Formula	Symmetry	System	Functional	Remark	Result
Ru2Ge3	P-4c2	(100) surface, ending in half a plane of Ge over Ge and 2 Ru, from the bulk band edges	HSE06	-	ionization energy 4.5 eV
Zn$_4$O$_9$As$_2$	P2$_1$/c, No. 14	Al substituting for Zn (AlZn), 4e (0.4, 0.02, 0.85), under optimal growth conditions for forming this defect	r2SCAN with HSE06 band edges	-	formation energy in the +1 charge state with the Fermi level at the valence band maximum -1.99 eV; formation energy in the -1 charge state with the Fermi level at the valence band maximum 4.97 eV
monoclinic zirconium oxide	-	Ge-Ta pair (GeZr–TaZr)	HSE06	some electrons of Ge_Zr–Ta_Zr(-2) may be the host's own	E$_{bind}$ (isolated defects minus complex) for ($\mathrm{Ge_{Zr}}$-$\mathrm{Ta_{Zr}}$)[2-] from $\mathrm{Ge_{Zr}}$[2-] + $\mathrm{Ta_{Zr}}$[0] 0.12 eV
TiSrN$_2$	P4/nmm, No. 129	La substituting for Sr (LaSr)	r2SCAN with HSE06 band edges	further charges may be stable; Its formation energy is below zero at every Fermi level, so either the crystal takes up this defect in bulk, or a competing phase that would limit it isn't listed	(+/0) defect level above the top of the valence band 1.95 eV; (+/0) defect level below the bottom of the conduction band 0.01 eV
wurtzite magnesium telluride	-	N substituting for Te (NTe), in the growth limit that most favours this defect	r2SCAN+rVV10 with HSE06 band edges	-	formation energy with the Fermi level at midgap 1.38 eV
2H-WS2	P63/mmc	Si on S's site, in the growth that favours it most	r2SCAN+rVV10 with HSE06 band edges	-	formation energy in the +1 charge state with the Fermi level at the valence band maximum 3.56 eV; formation energy in the 0 charge state with the Fermi level at the valence band maximum 3.15 eV; formation energy in the -1 charge state with the Fermi level at the valence band maximum 3.27 eV; formation energy in the -2 charge state with the Fermi level at the valence band maximum 4.50 eV
indium gallium zinc oxide	P2/m, No. 10	N-N pair (NO–NO), ordered alloy phase	HSE06	the host may rearrange around N_O(+2)	E$_{bind}$ (isolated defects minus complex) for ($\mathrm{N_{O}}$-$\mathrm{N_{O}}$)[2+] from $\mathrm{N_{O}}$[0] + $\mathrm{N_{O}}$[2+] 2.52 eV
Ba3Sb4	Fdd2	(100) surface, ending in 2 Sb over 3 Ba, from the bulk band edges	r2SCAN+rVV10	-	electron affinity 3.2 eV